Relaxed structures from a DFT study of Si on S's site in Ge4SeS3 (P-1)

They can include metastable forms and reference structures, such as a clean host or a free molecule. Learned potentials proposed many of the starting structures, and made any amorphous part.

A periodic cell (Ge32S23Se8Si, charge +2), relaxed in DD-RSH-CAM:
64
Lattice="2.3529 -11.3034 -0.0003 -11.5463 -0.0593 -0.0006 -3.515 2.8268 -10.6645" pbc="T T T"
Ge -1.148 -7.325 -9.551
Ge -2.278 -1.738 -9.467
Ge -6.855 -7.562 -9.392
Ge -10.42 -4.601 -9.438
Ge -8.085 -1.773 -9.437
Ge -11.459 0.976 -9.36
Ge -5.718 0.968 -9.42
Ge -4.446 -4.584 -9.341
S -3.488 -7.856 -9.158
S -6.855 -5.091 -9.089
S -12.88 -4.994 -9.147
S -10.45 -2.205 -9.11
S -4.658 -2.197 -9.139
S -13.867 0.612 -9.115
S -8.115 0.646 -9.082
S -9.223 -7.908 -9.048
S -9.812 -5.021 -7.069
S -5.179 0.643 -7.063
Se -0.539 -7.788 -6.986
S -4.065 -4.983 -7.01
Se -1.797 -2.077 -6.955
S -10.931 0.595 -7
Se -6.365 -7.79 -6.897
Se -7.586 -2.118 -6.937
Ge -1.702 -4.573 -6.804
Ge -5.058 -1.756 -6.753
Ge -2.801 0.933 -6.766
Ge -9.553 -7.407 -6.703
Ge -3.884 -7.38 -6.745
Ge -7.497 -4.617 -6.653
Ge -10.799 -1.804 -6.718
Ge -8.557 0.948 -6.701
Ge -1.511 -6.653 -4.764
Ge -10.976 -3.874 -4.047
Ge -5.287 -3.803 -3.979
Ge -9.881 -9.563 -3.921
Ge -8.808 -1.085 -3.949
Ge -3.079 -0.93 -3.93
Ge -7.512 -6.795 -3.819
Se -10.73 -6.408 -3.832
S -2.959 -3.329 -3.809
Ge -4.312 -9.383 -3.74
Se -4.846 -6.308 -3.676
S -8.639 -3.483 -3.675
Se -12.085 -0.777 -3.742
Se -6.283 -0.627 -3.713
S -7.509 -9.176 -3.578
S -2.067 -8.466 -3.102
Si -2.932 -6.584 -2.236
S -0.026 -3.586 -1.691
Ge -2.369 -4.085 -1.59
S -5.755 -3.515 -1.608
S -9.267 -0.756 -1.573
S 1.202 -9.158 -1.528
S -8.042 -6.343 -1.526
S -3.434 -0.699 -1.541
S -4.762 -9.328 -1.372
Ge -10.425 -6.785 -1.264
Ge -8.141 -3.888 -1.31
Ge -11.62 -1.227 -1.266
Ge -7.121 -9.681 -1.197
Ge -5.829 -1.113 -1.23
Ge -1.062 -9.695 -0.801
Ge -4.536 -7.12 -0.435

A periodic cell (Ge32S23Se8Si, charge +1, net moment 1 μB), relaxed in DD-RSH-CAM:
64
Lattice="2.3529 -11.3034 -0.0003 -11.5463 -0.0593 -0.0006 -3.515 2.8268 -10.6645" pbc="T T T"
Ge -1.112 -7.402 -9.494
Ge -6.754 -7.638 -9.39
Ge -10.357 -4.562 -9.449
Ge -8.074 -1.765 -9.424
Ge -2.254 -1.755 -9.438
Ge -11.467 0.95 -9.366
Ge -5.689 1.022 -9.409
Ge -4.31 -4.648 -9.325
S -9.144 -7.934 -9.09
S -3.454 -7.839 -9.078
S -6.751 -5.148 -9.102
S -12.732 -5.036 -9.111
S -4.611 -2.251 -9.094
S -10.436 -2.198 -9.078
S -13.866 0.592 -9.095
S -8.097 0.633 -9.082
S -9.756 -5.057 -7.14
Se -0.537 -7.777 -7.007
S -3.962 -5.036 -6.977
Se -7.544 -2.159 -6.953
S -10.925 0.592 -7.001
S -5.162 0.618 -7.036
Se -6.319 -7.816 -6.886
Se -1.781 -2.119 -6.936
Ge -9.576 -7.46 -6.755
Ge -3.784 -7.44 -6.695
Ge -7.445 -4.657 -6.692
Ge -1.588 -4.651 -6.694
Ge -10.823 -1.802 -6.673
Ge -5.01 -1.772 -6.73
Ge -8.552 0.942 -6.698
Ge -2.79 0.993 -6.729
Ge -1.749 -6.829 -4.134
Ge -9.841 -9.527 -3.971
Ge -5.363 -3.797 -3.971
Ge -8.905 -1.129 -3.95
Ge -3.166 -0.918 -3.988
Ge -4.168 -9.473 -3.939
Ge -11.14 -3.898 -3.94
S -1.76 -9.162 -3.767
Ge -7.482 -6.778 -3.764
Se -12.155 -0.751 -3.76
Se -10.844 -6.432 -3.737
S -3.057 -3.29 -3.698
Se -6.38 -0.721 -3.747
S -7.461 -9.167 -3.566
Se -4.862 -6.272 -3.556
S -8.774 -3.526 -3.643
Si -2.943 -6.136 -2.066
S 1.16 -9.151 -1.611
S -5.809 -3.49 -1.599
S -0.168 -3.54 -1.614
S -9.313 -0.754 -1.577
S -3.52 -0.549 -1.606
S -4.591 -9.364 -1.476
S -8.037 -6.339 -1.485
Ge -1.263 -9.448 -1.396
Ge -2.623 -3.747 -1.374
Ge -8.192 -3.886 -1.286
Ge -0.157 -1.133 -1.27
Ge -6.996 -9.677 -1.218
Ge -10.416 -6.813 -1.235
Ge -5.879 -1.068 -1.248
Ge -4.404 -7.241 -0.423

A periodic cell (Ge32S23Se8Si), relaxed in DD-RSH-CAM:
64
Lattice="2.3529 -11.3034 -0.0003 -11.5463 -0.0593 -0.0006 -3.515 2.8268 -10.6645" pbc="T T T"
Ge -1.158 -7.349 -9.506
Ge -6.774 -7.603 -9.377
Ge -10.396 -4.621 -9.446
Ge -8.065 -1.792 -9.419
Ge -2.247 -1.761 -9.43
Ge -11.468 0.974 -9.363
Ge -5.693 1.02 -9.426
Ge -4.317 -4.678 -9.296
S -9.168 -7.914 -9.078
S -3.485 -7.845 -9.094
S -6.773 -5.149 -9.073
S -12.868 -5.003 -9.111
S -4.609 -2.257 -9.096
S -10.422 -2.217 -9.086
S -13.861 0.598 -9.099
S -8.088 0.621 -9.084
S -9.763 -5.035 -7.076
Se -0.568 -7.749 -7.018
S -10.915 0.585 -7.008
S -5.158 0.613 -7.046
Se -6.327 -7.83 -6.872
S -3.99 -5.047 -6.934
Se -7.537 -2.174 -6.943
Se -1.781 -2.104 -6.932
Ge -3.783 -7.458 -6.694
Ge -9.604 -7.433 -6.736
Ge -7.437 -4.682 -6.687
Ge -1.608 -4.654 -6.709
Ge -10.815 -1.812 -6.696
Ge -5.002 -1.778 -6.74
Ge -8.542 0.935 -6.704
Ge -2.794 1.018 -6.739
Ge -1.758 -6.805 -4.172
Ge -9.848 -9.525 -3.974
Ge -3.163 -0.93 -3.973
Ge -4.167 -9.476 -3.918
Ge -11.094 -3.91 -3.946
Ge -5.322 -3.841 -3.944
Ge -8.884 -1.144 -3.949
S -1.758 -9.167 -3.782
Se -10.799 -6.441 -3.771
Se -12.151 -0.748 -3.752
Se -6.368 -0.735 -3.752
Ge -7.439 -6.777 -3.745
S -3.027 -3.301 -3.68
S -7.462 -9.167 -3.586
S -8.737 -3.532 -3.625
Se -4.799 -6.293 -3.469
Si -2.796 -6.187 -2.002
S 1.137 -9.14 -1.626
S -5.792 -3.493 -1.578
S -0.112 -3.534 -1.612
S -9.29 -0.755 -1.583
S -3.528 -0.547 -1.597
S -4.562 -9.356 -1.484
S -8.037 -6.356 -1.47
Ge -1.297 -9.432 -1.424
Ge -2.56 -3.776 -1.357
Ge -10.439 -6.799 -1.28
Ge -8.169 -3.9 -1.263
Ge -0.128 -1.135 -1.267
Ge -6.963 -9.669 -1.23
Ge -5.883 -1.061 -1.248
Ge -4.429 -7.141 -0.441

A periodic cell (Ge32S23Se8Si, charge -1, net moment 1 μB), relaxed in DD-RSH-CAM:
64
Lattice="2.3529 -11.3034 -0.0003 -11.5463 -0.0593 -0.0006 -3.515 2.8268 -10.6645" pbc="T T T"
Ge -4.733 -4.406 -10.002
Ge -6.815 -7.434 -9.398
Ge -1.101 -7.375 -9.41
Ge -10.321 -4.627 -9.401
Ge -8.036 -1.776 -9.434
Ge -2.277 -1.752 -9.392
Ge -11.454 0.994 -9.353
Ge -5.642 1.048 -9.36
S -6.981 -5.036 -9.157
S -9.195 -7.897 -9.083
S -10.418 -2.211 -9.068
S -4.648 -2.084 -9.114
S -13.837 0.614 -9.062
S -8.056 0.639 -9.081
S -3.429 -7.841 -9.016
S -12.669 -5.039 -9.012
S -9.716 -5.062 -7.065
S -10.907 0.603 -7.004
S -5.127 0.602 -6.968
Se -6.337 -7.786 -6.904
Se -0.56 -7.771 -6.939
S -3.927 -5.053 -6.907
Se -7.52 -2.164 -6.947
Se -1.782 -2.113 -6.896
Ge -7.331 -4.695 -6.781
Ge -9.595 -7.451 -6.731
Ge -10.81 -1.8 -6.7
Ge -4.985 -1.808 -6.733
Ge -8.535 0.99 -6.724
Ge -2.773 1.003 -6.688
Ge -3.789 -7.369 -6.623
Ge -1.649 -4.677 -6.596
Ge -4.156 -9.553 -4.021
Ge -9.943 -9.531 -3.979
Ge -5.261 -3.901 -3.974
Ge -8.853 -1.153 -3.968
Ge -3.116 -1.08 -3.961
Ge -7.721 -6.777 -3.938
Ge -1.988 -6.733 -3.893
Ge -11.099 -3.88 -3.949
S -1.806 -9.139 -3.714
Se -10.994 -6.41 -3.745
Se -5.199 -6.435 -3.651
Se -6.345 -0.777 -3.722
Se -12.146 -0.747 -3.73
S -7.584 -9.17 -3.634
S -8.713 -3.54 -3.64
S -2.924 -3.462 -3.6
S -4.65 -9.255 -1.606
S 1.083 -9.113 -1.621
S -8.119 -6.345 -1.576
S -5.772 -3.551 -1.588
S -0.004 -3.464 -1.578
S -9.268 -0.698 -1.599
S -3.495 -0.614 -1.589
Ge -1.304 -9.505 -1.374
Si -2.266 -6.29 -1.44
Ge -7.022 -9.605 -1.286
Ge -10.487 -6.769 -1.27
Ge -8.165 -3.92 -1.284
Ge -4.638 -6.911 -1.225
Ge -2.379 -3.832 -1.247
Ge -11.628 -1.135 -1.235
Ge -5.84 -1.136 -1.22

A periodic cell (Ge32S23Se8Si, charge -2), relaxed in DD-RSH-CAM:
64
Lattice="2.3529 -11.3034 -0.0003 -11.5463 -0.0593 -0.0006 -3.515 2.8268 -10.6645" pbc="T T T"
Ge -4.749 -4.408 -10.052
Ge -8.034 -1.805 -9.452
Ge -6.841 -7.424 -9.404
Ge -1.128 -7.363 -9.401
Ge -10.322 -4.693 -9.356
Ge -2.281 -1.755 -9.405
Ge -11.455 0.999 -9.354
Ge -5.634 1.044 -9.365
S -7.027 -5.041 -9.151
S -9.213 -7.902 -9.059
S -10.403 -2.248 -9.078
S -4.65 -2.072 -9.129
S -13.834 0.614 -9.065
S -8.046 0.62 -9.087
S -3.441 -7.849 -8.99
S -12.702 -5.04 -8.987
S -9.723 -5.056 -6.987
Se -7.512 -2.172 -6.955
S -10.894 0.586 -7.013
S -5.121 0.594 -6.965
Se -6.346 -7.792 -6.91
Se -0.574 -7.774 -6.934
S -3.946 -5.046 -6.864
Se -1.778 -2.108 -6.91
Ge -7.33 -4.707 -6.776
Ge -4.975 -1.817 -6.751
Ge -9.609 -7.45 -6.692
Ge -10.802 -1.817 -6.721
Ge -8.524 0.988 -6.734
Ge -2.775 1 -6.684
Ge -3.799 -7.361 -6.578
Ge -1.661 -4.678 -6.577
Ge -9.944 -9.528 -3.971
Ge -4.182 -9.526 -3.968
Ge -11.058 -3.882 -3.971
Ge -5.235 -3.918 -4.007
Ge -8.841 -1.15 -3.966
Ge -7.702 -6.748 -3.93
Ge -1.936 -6.739 -3.877
Ge -3.115 -1.089 -3.947
Se -10.944 -6.424 -3.811
S -1.808 -9.155 -3.735
Se -5.19 -6.428 -3.658
Se -6.346 -0.761 -3.727
Se -12.144 -0.746 -3.721
S -7.59 -9.152 -3.635
S -8.676 -3.536 -3.649
S -2.906 -3.466 -3.601
S -4.638 -9.23 -1.588
S 1.054 -9.087 -1.629
S -8.136 -6.34 -1.57
S -5.754 -3.55 -1.602
S 0.044 -3.483 -1.6
S -9.254 -0.692 -1.603
S -3.505 -0.602 -1.587
Si -2.295 -6.319 -1.477
Ge -1.332 -9.472 -1.41
Ge -6.992 -9.585 -1.286
Ge 0.995 -6.676 -1.344
Ge -8.147 -3.929 -1.289
Ge -4.698 -6.796 -1.152
Ge -2.365 -3.862 -1.241
Ge -11.603 -1.167 -1.235
Ge -5.839 -1.138 -1.228
